Computed values

rev-vdW-DF2 gives one Pd atom on substrate-free monolayer 1H-TaS$_2$ with one vacant Ta site (where the atom settles on the sheet) a net Bader charge of Pd of 0.26 e, a Hirshfeld magnetic moment of Pd of 0.00 Bohr magnetons, a M$_{tot}$ of 0 Bohr magnetons, a closest Pd–S distance of 2.29 Å and a closest Pd–Ta distance of 3.05 Å.

r2SCAN on r2SCAN+rVV10 geometries predicts that a surface Pd atom (bonded to 9 Pd; level with the surface's top heavy atom; one of 16 alike) of pristine Pd(111) has an initial-state Bader charge of Pd (no core hole) of -0.04 e and a Pd Bader charge (core-hole state, incl. hole charge) of 0.15 e.

r2SCAN meta-GGA gives palladium on an aluminum site at an antiphase domain boundary lying on (110) in IrAl (space group Pm$\bar{3}$m, no. 221) (displacement vector 1/2[1$\bar{1}$1], after lateral displacement from the ideal structure) a Bader charge on Pd at the site closest to the fault plane of -0.37 e, a shortest interatomic distance from Pd at the site adjacent to the fault plane (closest site) of 2.593 Å, a Bader charge of Pd far from the fault of -0.22 e, a Pd nearest-neighbour distance far from the fault plane of 2.667 Å and a relaxation volume at a bulk-like site far from the fault plane of 2.8 Å^3.

r2SCAN+rVV10 gives one Pd atom on free-standing pristine monolayer 1H-WSe2, at 2% biaxial tension (where it lands) a net Bader charge of Pd of 0.04 e, a Hirshfeld magnetic moment of Pd of 0.00 Bohr magnetons, a M$_{tot}$ of 0 Bohr magnetons, a closest Pd–Se distance of 2.43 Å and a closest Pd–W distance of 2.84 Å.

r2SCAN meta-GGA predicts that a Pd interstitial defect in titanium(III) nitride (space group Fm$\bar{3}$m, no. 225) has a Pd Bader charge of 0.06 e, a Pd site moment, m(Pd) of 0.0 Bohr magnetons, a defect relaxation volume of 26.1 Å^3, a nearest Pd–N separation of 2.07 Å and a nearest Pd–Ti separation of 2.25 Å.

r2SCAN+rVV10 gives a single Pd atom on free-standing graphene with a double vacancy in its 555-777 reconstruction (where the atom settles on the sheet) a net Bader charge of Pd of 0.26 e and a closest Pd–C distance of 2.06 Å.

r2SCAN+rVV10 gives one Pd atom on free-standing monolayer 1H-MoS2 with two S vacancies, one in each face and as close as they can be, at 6% biaxial tension (where it lands) a net Bader charge of Pd of -0.33 e, a Hirshfeld magnetic moment of Pd of 0.01 Bohr magnetons, a M$_{tot}$ of 0 Bohr magnetons and a closest Pd–Mo distance of 2.63 Å.